| Compound | Space group | System | Functional | Remark | Result |
|---|---|---|---|---|---|
| theta-aluminum oxide | C2/m, #12 | uniaxial strain ∥ [010]: +1% | DFT (PBEsol) | - | energy relative to the unstrained cell 0.975 meV/atom; uniaxial stress, positive in tension 3.273 GPa |
| Bi2Sb2STe5 | Pm, #6 | uniaxial strain ∥ [100]: +4.5% | PBE+D3(BJ) | - | energy relative to the unstrained cell 9.009 meV/atom; uniaxial stress, positive in tension 2.042 GPa |
| HZO | Cmmm, #65 | under biaxial strain of +3% in the (001) plane, other dimensions fixed | DFT (PBEsol) | - | energy relative to the unstrained cell 28.81 meV/atom; mean in-plane stress, positive in tension 11.78 GPa |
| FeMn3Si4 | R3, #146 | strained +4.5% in shear between [1-100] and [0001] | MACE-MPA-0 (machine-learned potential) | - | energy relative to the unstrained cell 8.985 meV/atom; shear stress 5.515 GPa |
| AlIn5N6 | R3, #146 | -2.4% isotropic strain within the (0001) plane | DFT (PBE) | - | energy relative to the unstrained cell 15.11 meV/atom; mean in-plane stress, positive in tension -6.780 GPa |
| Mo3WS8 | Imm2, #44 | uniaxial strain ∥ [100]: +1.5% | PET-OMat-S+D3(BJ) (machine-learned potential) | - | energy relative to the unstrained cell 2.412 meV/atom; uniaxial stress, positive in tension 2.875 GPa |
| Sn2GeSi2 | Imm2, #44 | +2.4% uniaxial deformation along [100], cell otherwise fixed | PET-OMAD-S (machine-learned potential) | - | energy relative to the unstrained cell 4.222 meV/atom; uniaxial stress, positive in tension 2.143 GPa |
| β-gallium nitride | - | +1.5% isotropic strain within the (001) plane | GFN1-xTB (tight binding) | - | energy relative to the unstrained cell 2.660 meV/atom; mean in-plane stress, positive in tension 2.170 GPa |
| stannite copper zinc germanium selenide | I-42m, #121 | +1.5% isotropic strain within the (001) plane | PBE+D3(BJ) | - | energy relative to the unstrained cell 2.168 meV/atom; mean in-plane stress, positive in tension 1.003 GPa |
| Co7W | Pmm2, #25 | +1.5% isotropic strain within the (100) plane | PET-OMat-S (machine-learned potential) | - | energy relative to the unstrained cell 5.338 meV/atom; mean in-plane stress, positive in tension 4.979 GPa |
| CdMgSe2 | P3m1, #156 | +1.5% isotropic strain within the (11-20) plane | DFT (PBE) | - | energy relative to the unstrained cell 2.474 meV/atom; mean in-plane stress, positive in tension 1.020 GPa |
| SnGeSiN4 | Pm | +0.5% uniaxial strain along [100] | DFT (PBEsol) | - | energy relative to the unstrained cell 0.109 meV/atom; uniaxial stress, positive in tension 0.697 GPa |
| In2PAs | R3m, #160 | +2.4% isotropic strain within the (0001) plane | DFT (PBEsol) | doubtful: it includes the strain energy of another functional's geometry | energy relative to the unstrained cell 25.54 meV/atom |
| NbTaLi2O6 | R3, #146 | under biaxial strain of +1.5% in the (0001) plane, other dimensions fixed | MACE-MPA-0 (machine-learned potential) | - | energy relative to the unstrained cell 3.658 meV/atom; mean in-plane stress, positive in tension 3.417 GPa |
| 2H-aluminum phosphide | - | strained +3.38% in shear between [11-20] and [0001] | GFN1-xTB (tight binding) | - | energy relative to the unstrained cell 2.365 meV/atom; shear stress 1.043 GPa |
| Cu3Se2 | P-421m | +2% biaxial strain in the (001) plane | PET-MAD-S 1.6 (machine-learned potential) | - | energy relative to the unstrained cell 3.599 meV/atom; mean in-plane stress, positive in tension 1.678 GPa |
| PZT 50/50 | P4mm, #99 | +0.8% isotropic strain within the (001) plane | DFT (PBEsol) | - | energy relative to the unstrained cell 0.974 meV/atom; mean in-plane stress, positive in tension 1.486 GPa |
| Pt4GeSi3 | Pmc21, #26 | uniaxial strain ∥ [010]: +1% | PET-OMAD-S (machine-learned potential) | - | energy relative to the unstrained cell 0.753 meV/atom; uniaxial stress, positive in tension 1.636 GPa |
| GeSi3O8 | C2/m | +1% biaxial strain in the (100) plane, other dimensions held | CHGNet 0.3.0 (machine-learned potential) | - | energy relative to the unstrained cell 3.240 meV/atom; mean in-plane stress, positive in tension 5.970 GPa |
| Si2GeO6 | C222 | +1.5% biaxial strain in the (100) plane | DFT (PBE) | - | energy relative to the unstrained cell 3.322 meV/atom; mean in-plane stress, positive in tension 2.384 GPa |
| tungsten(VI) oxide | Pm-3m, #221 | uniaxial strain ∥ [110]: -3% | PET-OMAD-S (machine-learned potential) | - | energy relative to the unstrained cell 8.343 meV/atom; uniaxial stress, positive in tension -6.347 GPa |
| TiZrN2 | C2/m, #12 | -4.5% uniaxial deformation along [001], cell otherwise fixed | PET-MAD-S 1.6 (machine-learned potential) | - | energy relative to the unstrained cell 30.75 meV/atom; uniaxial stress, positive in tension -21.19 GPa |
| Ge13Si | R3m | -3% biaxial strain in the (10-10) plane | Tersoff (force field) | - | energy relative to the unstrained cell 23.76 meV/atom; mean in-plane stress, positive in tension -5.900 GPa |
| tellurium | Pm-3m, #221 | +1.5% isotropic strain within the (110) plane | MACE-MPA-0 (machine-learned potential) | - | energy relative to the unstrained cell 2.050 meV/atom; mean in-plane stress, positive in tension 0.676 GPa |
| SnGeSe2 | R-3m | +3.6% uniaxial strain along [11-20], other dimensions held | r2SCAN meta-GGA | - | energy relative to the unstrained cell 9.835 meV/atom; uniaxial stress, positive in tension 3.428 GPa |
| Nb2CaBaO6 | P4/mmm, #123 | +1.5% isotropic strain within the (110) plane | PET-OMat-S (machine-learned potential) | - | energy relative to the unstrained cell 4.874 meV/atom; mean in-plane stress, positive in tension 3.748 GPa |
| β-Hg3K2Ge2S8 | - | strained +1.12% in shear between [001] and [010] | PET-MAD-S 1.6 (machine-learned potential) | - | energy relative to the unstrained cell 0.087 meV/atom; shear stress 0.108 GPa |
| AlGa3Zn2O8 | R-3m, #166 | under biaxial strain of +1.5% in the (0001) plane, other dimensions fixed | DFT (PBEsol) | - | energy relative to the unstrained cell 5.985 meV/atom; mean in-plane stress, positive in tension 6.511 GPa |
| Ba2ZrTiO6 | Fm-3m | +1.5% biaxial strain in the (001) plane | PET-OMAD-S+D3(BJ) (machine-learned potential) | - | energy relative to the unstrained cell 6.288 meV/atom; mean in-plane stress, positive in tension 4.939 GPa |
| Hg4S3Te | I-42m | -1.2% biaxial strain in the (001) plane | DFT (PBEsol) | - | energy relative to the unstrained cell 1.037 meV/atom; mean in-plane stress, positive in tension -0.493 GPa |
| Zn3CdS2Te2 | P-4m2, #115 | -1.6% isotropic strain within the (001) plane | CHGNet 0.3.0 (machine-learned potential) | doubtful: it relaxed to a cell whose proportions differ from the given one's by over 8% | energy relative to the unstrained cell 1.484 meV/atom; mean in-plane stress, positive in tension -0.540 GPa |
| Mo2W3HfN6 | P-3m1, #164 | -1% isotropic strain within the (0001) plane | MACE-MPA-0 (machine-learned potential) | - | energy relative to the unstrained cell 5.080 meV/atom; mean in-plane stress, positive in tension -8.120 GPa |